First-principles data

compound, space group, system, theory, remark, result
RhGeTe, "Pbca, no. 61", -, DFT (PBEsol), -, calculated width of the largest electronic gap close to EF 0.246 eV; calculated highest occupied to lowest unoccupied eigenvalue gap 0.246 eV
MgPdAu6 (100), "I4/mmm, no. 139", 6.0 Å thick, PET-OMAD-S (machine-learned potential), -, γ_surf 1.34 J/m²
InAuCuBi, "P3m1, no. 156", "neutral indium vacancy (V_In), 36 atoms/cell", HSE06 hybrid DFT, -, density of states N(E) averaged over approximately EF ± 0.4 eV 0.321 states/eV per atom
CaMnRuSi2, "I-4m2, no. 119", -, PBEsol+DMFT, -, maximum PM-phase persistent d-shell moment 2.559 Bohr magnetons; highest instantaneous on-site magnetic moment of the d electrons 2.960 Bohr magnetons
Ca2PtAu, Amm2, "Pd substituting for Pt, 1 in 6", SevenNet-0 (machine-learned potential), -, substitution energy E_sub 0.32 eV
TaW3S8, "Imm2, no. 44", "chlorine at the sulfur position (Cl_S) (site 4 of 4), 1 out of 16", HSE06+D3(BJ), -, density of states N(E) averaged over approximately EF ± 0.4 eV 0.128 states/eV per atom
Ru4Ir4Ni, "I4/mmm, no. 139", -, MACE-MPA-0 (machine-learned potential), -, formation energy from the elements 0.02 eV per atom
TaSi2, "P3112, no. 151", "germanium at the tantalum position (Ge_Ta), 1 out of 9", HSE06 hybrid DFT, "doubtful: the average over energy may be far from the value at the Fermi level itself, and can even change the other way", density of states N(E) averaged over approximately EF ± 0.4 eV 0.236 states/eV per atom
MgCdHg6S8, "P-42m, no. 111", "tellurium at the sulfur position (Te_S) (next to 1 Cd and 3 Hg), 1 out of 16", HSE06 hybrid DFT, -, calculated width of the largest electronic gap close to EF 0.879 eV; calculated highest occupied to lowest unoccupied eigenvalue gap 0.879 eV
PdNi3 (10-10), "R-3m, no. 166", 3.7 Å thick, SOGGA, -, net magnetic moment μ 0.65 μ_B/atom
NbPdTe2, P21/c, -, HSE06+D3(BJ), doubtful: it includes the strain energy of another functional's geometry, formation energy from the elements -0.52 eV per atom
antifluorite Mg2Si (111), -, 14.6 Å thick, r2SCAN meta-GGA, -, average distance from each atom to its closest neighbor 2.712 angstrom; extent of the slab's atomic coordinates along the surface normal 12.41 angstrom; min. internuclear distance 2.669 angstrom
InGa4As3Sb2, R3m, "(11-20) surface, 4.2 Å film", DFT (PBEsol), -, γ_surf 0.46 J/m²
Ir2Cu2SO5, "Cm, no. 8", -, r2SCAN meta-GGA, -, formation energy from the elements -0.62 eV per atom
Al2MnWO8 (010), "Cmmm, no. 65", 9.7 Å thick, AM05, -, net magnetic moment μ 0.25 μ_B/atom
Co4Zn, I4/m, "(110) surface, 11.8 Å film", DFT (PBEsol), -, calculated VBM–CBM gap 0.00 eV